{"compound": "a-SiO2 with an OH site density of 4.1 sites/nm²", "system": "reaction O-H* + Mo(MeCp)(CO)2(NO) → O-Mo(CO)2(NO)* + MeCpH (Mo(MeCp)(CO)2(NO) = dicarbonyl(methylcyclopentadienyl)(nitrosyl)molybdenum) at a full inhibitor layer of acetic acid (bound by AcOH + OH* → C2H3O2* + H2O; 3.4 per nm²), less one molecule per cell,, 1.45 nm² supercell, gas pressure 10 Pa", "method": "transition-state theory on r²SCAN+rVV10", "remark": "not checked against measurements; a higher saddle may lie on the way; an unconfirmed saddle; one patch of a glass that a learned potential made; the slab has a lower form; with estimated vibrations", "log10(A / s⁻¹) for the reaction from the adsorbed state at 250 °C": 12.5, "decadic logarithm of the rate coefficient in s⁻¹ for reaction out of the adsorbed state at 250 °C": -3.1}
{"compound": "clean copper (111) surface", "system": "reaction Ta(NtBu)(NMe2)3 → Ta(NtBu)(NMe2)2* + NMe2* (Ta(NtBu)(NMe2)3 = (tert-butylimido)tris(dimethylamido)tantalum) at a full inhibitor layer of butanethiol (bound by BuSH → C4H9S* + ½ H2; 6.1 per nm²), 1.48 nm² supercell, gas pressure 10 Pa", "method": "transition-state theory on r²SCAN+rVV10", "remark": "not checked against measurements; a higher saddle may lie on the way; a surface atom is drawn up, over an unknown barrier; from a constrained structure, not a true saddle; includes a rearrangement of the surface; with estimated vibrations", "Arrhenius activation energy of the reaction from the adsorbed state at 250 °C [eV]": 2.61, "log10(A / s⁻¹) for the reaction from the adsorbed state at 250 °C": 10.5, "decadic logarithm of the rate coefficient in s⁻¹ for reaction out of the adsorbed state at 250 °C": -14.7, "base-10 logarithm of the per-site forward rate in s⁻¹ at 250 °C, assuming no reverse reaction": -26.1}
{"compound": "clean (100) surface of TiN", "system": "reaction Ru(cymene)(chd) → Ru(chd)* + cymene* (Ru(cymene)(chd) = (1,3-cyclohexadiene)(p-cymene)ruthenium) at a full inhibitor layer of butanethiol (bound by BuSH → C4H9S* + ½ H2; 5.6 per nm²), less one molecule per cell,, 1.78 nm² supercell, gas pressure 10 Pa", "method": "transition-state theory on optB88-vdW//r²SCAN+rVV10", "remark": "not checked against measurements; a surface atom is drawn up, over an unknown barrier; from a constrained structure, not a true saddle; its electronic state is in doubt; the final products' energy is unknown; the reference layer relaxed to a lower form; with estimated vibrations", "log10 of the net rate per site in s⁻¹ at 150 °C, ignoring competing reactions": -74.0, "log10 of the net rate per site in s⁻¹ at 250 °C, ignoring competing reactions": -60.3, "log10 of the net rate per site in s⁻¹ at 350 °C, ignoring competing reactions": -51.0}
{"compound": "Ru(0001), with a quarter layer of O in hcp hollows (2×2)", "system": "reaction HfCl4 → HfCl3* + Cl* at a full inhibitor layer of aniline (bound by aniline → C6H6N* + ½ H2; 4.0 per nm²), 1.76 nm² cell", "method": "r²SCAN+rVV10", "remark": "an inhibitor lifts off the surface, over an unknown barrier; includes a rearrangement of the surface; the inhibitors move aside, over an unknown barrier", "qB(reacting Ru, TS) from Bader charge analysis [e]": 0.31, "qB(reacting O, TS) from Bader charge analysis [e]": -1.15, "qB(reacting Hf, TS) from Bader charge analysis [e]": 2.51, "qB(reacting Cl, TS) from Bader charge analysis [e]": -0.61}
{"compound": "a-HfO2 with an OH site density of 6.7 sites/nm²", "system": "reaction O-[C6H15Si]* + Hf(NMe2)4 → O-Hf(NMe2)3* + [C6H15Si]NMe2 (Hf(NMe2)4 = tetrakis(dimethylamido)hafnium) at a full inhibitor layer of butyl(dimethylamino)dimethylsilane (bound by SiMe2(nBu)(NMe2) + H* → SiC6H15* + C2H7N; 2.5 per nm²), less one molecule per cell,, 1.19 nm² supercell, gas pressure 10 Pa", "method": "transition-state theory on ωB97M-V//r²SCAN+rVV10", "remark": "not checked against measurements; from a constrained structure, not a true saddle; one patch of a glass that a learned potential made; with estimated vibrations", "decadic logarithm of the rate coefficient in s⁻¹ for reaction out of the adsorbed state at 250 °C": -4.6}
{"compound": "a-Si2N2O (NH2: 1.7 nm⁻², OH: 3.4 nm⁻², NH: 3.4 nm⁻²)", "system": "reaction N-H* + Ru(PhEt)(Et-chd) → N-Ru(PhEt)(Et-chd·H)* (Ru(PhEt)(Et-chd) = (1-ethyl-1,4-cyclohexadiene)(ethylbenzene)ruthenium), 1.18 nm² supercell, gas pressure 10 Pa", "method": "transition-state theory on optB88-vdW//r²SCAN+rVV10", "remark": "r2SCAN+rVV10 missed its lab check on sticking probabilities; a lower path may exist; its edge-sharing tetrahedra may be unusually reactive; one patch of a glass that a learned potential made; the product can fall back, so it assumes a further step that takes 1 s; the slab has a lower form; with estimated vibrations", "log10 of the net rate per site in s⁻¹ at 150 °C, ignoring competing reactions": -18.3, "log10 of the net rate per site in s⁻¹ at 250 °C, ignoring competing reactions": -17.9, "log10 of the net rate per site in s⁻¹ at 350 °C, ignoring competing reactions": -17.6, "log10 of the net rate per site in s⁻¹ at 450 °C, ignoring competing reactions": -17.4}
{"compound": "amorphous TiO2 with 4.1 OH per nm², carrying the product of O-H* + RuCpEt(CO)2 → O-Ru(C5H5)(CO)2* + C2H6", "system": "reaction Ru(C5H5)(CO)2* + H2 → RuH(C5H5)(CO)2* + H* (with that H on an atom that held the fragment), 1.46 nm² cell, gas at 10 Pa", "method": "transition-state theory on HSE06-D3(BJ)//r²SCAN+rVV10", "remark": "not checked against measurements; a product has no bond to the surface, and might desorb; one patch of a glass that a learned potential made; other bonds change too", "log10 of the reverse rate constant in s⁻¹ at 250 °C": -4.6}
{"compound": "clean rhodium (111) surface", "system": "reaction [C4H9S]* + MoCl5 → Cl* + [C4H9S]MoCl4 at a full inhibitor layer of butanethiol (bound by BuSH → C4H9S* + ½ H2; 7.0 per nm²), 0.99 nm² supercell, gas pressure 10 Pa", "method": "transition-state theory on rev-vdW-DF2//r²SCAN+rVV10", "remark": "not checked against measurements; a surface atom is drawn up, over an unknown barrier; an inhibitor lifts off the surface, over an unknown barrier; from a constrained structure, not a true saddle; its electronic state is in doubt; r2SCAN+rVV10's magnetism here may be an artefact; the adsorbed precursor is ionized, so this holds only at about one per cell; the final products' energy is unknown; with estimated vibrations", "log10 of the net rate per site in s⁻¹ at 250 °C, ignoring competing reactions": -31.6, "log10 of the net rate per site in s⁻¹ at 400 °C, ignoring competing reactions": -24.9, "log10 of the net rate per site in s⁻¹ at 550 °C, ignoring competing reactions": -20.6}
{"compound": "hydroxylated (0001) surface of wurtzite ZnO with 5.6 bridging OH groups per nm²", "system": "reaction HfCl4 → HfCl3* + Cl* at a full inhibitor layer of aniline (bound by aniline + OH* → C6H6N* + H2O; 4.9 per nm²), less one molecule per cell,, 1.44 nm² supercell", "method": "optB88-vdW//r²SCAN+rVV10", "remark": "not checked against measurements; from a constrained structure, not a true saddle; the polar slab has an unscreened field; the top may be a constrained point on the way into the layer", "ETS relative to the separated reactants [eV]": 0.40}
{"compound": "clean tungsten (110) surface", "system": "reaction Hf(NMe2)4 → C8H23HfN4* + H* (by C-H scission; Hf(NMe2)4 = tetrakis(dimethylamido)hafnium) at a full inhibitor layer of (tert-butyl)(dimethylamino)dimethylsilane (bound by SiMe2(tBu)(NMe2) → SiC8H20N* + ½ H2; 2.0 per nm²), 1.48 nm² supercell, gas pressure 10 Pa", "method": "transition-state theory on rev-vdW-DF2//r²SCAN+rVV10", "remark": "not checked against measurements; a product has no bond to the surface, and might desorb; the inhibitors move aside, over an unknown barrier; with estimated vibrations", "log10 of the reverse rate constant in s⁻¹ at 250 °C": 8.2}
{"compound": "clean c-TaN(100), distorted", "system": "reaction Si(nPr)(OMe)3 → C6H15O3Si* + H* (by C-H scission, on the surface's metal atoms; Si(nPr)(OMe)3 = trimethoxy(propyl)silane), 1.54 nm² supercell", "method": "r²SCAN+rVV10", "remark": "this method missed its lab check on barriers; a structure isn't fully relaxed; its electronic state is in doubt; the ideal slab's distortion is peculiar to this cell", "activation barrier relative to the adsorbed state [eV]": 1.19, "ETS relative to the separated reactants [eV]": -2.07}
{"compound": "clean molybdenum (110) surface", "system": "reaction Hf(MeCp)2Me2 → Hf(MeCp)Me2* + MeCp* (Hf(MeCp)2Me2 = dimethylbis(methylcyclopentadienyl)hafnium), 1.12 nm² supercell", "method": "rev-vdW-DF2//r²SCAN+rVV10", "remark": "not checked against measurements", "ΔE, separated reactants → adsorbed products, annealed surface [eV]": -2.94}
{"compound": "a-MoO3 surface (4.1 OH nm⁻²) representing the native oxide of molybdenum", "system": "reaction O-H* + Ru(EtCp)2 → O-Ru(EtCp)* + EtCpH (Ru(EtCp)2 = bis(ethylcyclopentadienyl)ruthenium) at a full inhibitor layer of butanethiol (bound by BuSH + OH* → C4H9S* + H2O; 4.1 per nm²), less one molecule per cell,, 1.46 nm² supercell, gas pressure 10 Pa", "method": "transition-state theory on rev-vdW-DF2//r²SCAN+rVV10", "remark": "not checked against measurements; a spectator ligand has slipped on or left its metal; from a constrained structure, not a true saddle; its electronic state is in doubt; one patch of a glass that a learned potential made; other bonds change too; with estimated vibrations", "log10 of the reverse rate constant in s⁻¹ at 250 °C": 9.0}
{"compound": "Si0.5Ge0.5(100) surface with each dimer's Si bearing OH and its Ge bearing H, on alternate sides of the dimer row", "system": "bis(ethylcyclopentadienyl)ruthenium adsorbed on a full inhibitor layer of (dimethylamino)trimethylsilane (bound by SiMe3(NMe2) + H* → SiC3H9* + C2H7N; 3.3 per nm²), 1.22 nm² supercell", "method": "transition-state theory on HSE06-D3(BJ)//r²SCAN+rVV10", "remark": "not checked against measurements; one random arrangement of the alloy; with estimated vibrations", "log10 of the first-order rate constant for molecular desorption in s⁻¹ at 150 °C": 12.7}
{"compound": "clean platinum (111) surface", "system": "reaction HfCp(NMe2)3 → C11H22HfN3* + H* (by C-H scission; HfCp(NMe2)3 = (cyclopentadienyl)tris(dimethylamido)hafnium), 1.07 nm² supercell", "method": "rev-vdW-DF2//r²SCAN+rVV10", "remark": "r2SCAN+rVV10 missed its lab check on barriers; its electronic state is in doubt", "activation barrier relative to the adsorbed state [eV]": 0.84, "ETS relative to the separated reactants [eV]": -1.74}
{"compound": "native oxide of Co metal (wurtzite CoO(0001) model, 5.7 bridging OH groups per nm²)", "system": "reaction Ru(tmm)(CO)3 → C7H5O3Ru* + H* (by C-H scission, and then H2O leaves to the gas; Ru(tmm)(CO)3 = tricarbonyl(trimethylenemethane)ruthenium) at a full inhibitor layer of butanethiol (bound by BuSH + OH* → C4H9S* + H2O; 5.7 per nm²), less one molecule per cell,, 1.40 nm² supercell", "method": "optB88-vdW//r²SCAN+rVV10", "remark": "not checked against measurements; this method nearly closes the oxide's gap", "reaction energy before product desorption, relative to the separated reactants [eV]": 1.79, "reaction energy from the separated reactants to the separated products [eV]": 2.02}
{"compound": "clean cobalt (0001) surface", "system": "reaction CoCp(CO)2 → Co(CO)2* + C5H5* (CoCp(CO)2 = dicarbonyl(cyclopentadienyl)cobalt), 0.84 nm² supercell, gas pressure 10 Pa", "method": "transition-state theory on r²SCAN+rVV10", "remark": "this method missed its lab check on sticking probabilities; a higher saddle may lie on the way; a lower path may exist; a structure isn't fully relaxed; an unconfirmed saddle; other bonds change too; the product can fall back, so it assumes a further step that takes 1 s; with estimated vibrations", "log10 of the net rate per site in s⁻¹ at 150 °C, ignoring competing reactions": 3.3, "log10 of the net rate per site in s⁻¹ at 250 °C, ignoring competing reactions": 2.8, "log10 of the net rate per site in s⁻¹ at 350 °C, ignoring competing reactions": 2.5, "log10 of the net rate per site in s⁻¹ at 450 °C, ignoring competing reactions": 2.2}
{"compound": "bare NiSi(010), in the setting Pnma, whose b is the shortest axis", "system": "reaction Mo(CO)6 → MoC5O5* + CO*, 1.13 nm² cell", "method": "rev-vdW-DF2//r²SCAN+rVV10", "remark": "not checked against measurements; the slab has a lower form", "reaction energy before product desorption, relative to the separated reactants [eV]": -1.79}
{"compound": "rutile SnO2(110) with 4.7 nm⁻² terminal OH and 4.7 nm⁻² bridging OH", "system": "reaction O-H* + MoF6 → O-MoF5* + HF, 1.29 nm² supercell, gas pressure 10 Pa", "method": "transition-state theory on rev-vdW-DF2//r²SCAN+rVV10", "remark": "not checked against measurements; other bonds change too; sensitive to the slab's thickness", "−kB d ln k_des/d(1/T) of the gaseous product at 250 °C [eV]": 0.53, "lg(k_des/s⁻¹) for gaseous product desorption, T = 250 °C": 10.2}
{"compound": "disordered RuO2 layer on Ru(0001), with 3.8 OH per nm² (a model of ruthenium's native oxide)", "system": "reaction Ru(EtCp)2 → C14H17Ru* + H* (by C-H scission; Ru(EtCp)2 = bis(ethylcyclopentadienyl)ruthenium) at a full inhibitor layer of acetylacetone (enol) (bound by Hacac + OH* → C5H7O2* + H2O; 2.5 per nm²), less one molecule per cell,, 1.57 nm² cell, gas at 10 Pa", "method": "transition-state theory on optB88-vdW//r²SCAN+rVV10", "remark": "not checked against measurements; its electronic state is in doubt; one patch of a glass that a learned potential made; with estimated vibrations", "Arrhenius activation energy of the reaction from the adsorbed state at 250 °C [eV]": 2.12, "decadic logarithm of the rate coefficient in s⁻¹ for reaction out of the adsorbed state at 250 °C": -6.9, "log10 of the reverse rate constant in s⁻¹ at 250 °C": 3.2, "base-10 logarithm of the per-site forward rate in s⁻¹ at 250 °C, assuming no reverse reaction": -7.4}
{"compound": "Ge(100)-p(2×2) (bare surface, buckled dimers)", "system": "reaction PH2(tBu) → PH(tBu)* + H* (PH2(tBu) = (tert-butyl)phosphine), 1.28 nm² supercell", "method": "r²SCAN+rVV10", "final-state (FS) bond length of the new P–Ge bond [angstrom]": 2.33, "final-state (FS) bond length of the new H–Ge bond [angstrom]": 1.54}
{"compound": "hydroxylated (0001) face of hexagonal La2O3 at an areal OH density of 10.0 nm⁻²", "system": "reaction Ru(tmm)(CO)3 → Ru(tmm)(CO)2* + CO (Ru(tmm)(CO)3 = tricarbonyl(trimethylenemethane)ruthenium), 1.20 nm² supercell", "method": "r²SCAN+rVV10", "remark": "not checked against measurements; other bonds change too; the slab has a lower form; the surface has many forms, and lower ones may exist", "reaction energy before product desorption, relative to the separated reactants [eV]": 0.54, "reaction energy from the separated reactants to the separated products [eV]": 0.67, "gaseous product desorption energy [eV]": 0.13}
{"compound": "amorphous WO3 with 4.1 OH per nm² (a model of tungsten's native oxide), carrying the product of O-H* + Ru(acac)3 → O-Ru(acac)2* + Hacac", "system": "H2 adsorbed, 1.46 nm² supercell", "method": "HSE06-D3(BJ)//r²SCAN+rVV10", "remark": "not checked against measurements; one patch of a glass that a learned potential made; the precursor's own reaction is doubtful", "molecular adsorption energy (negative if bound) [eV]": -0.10}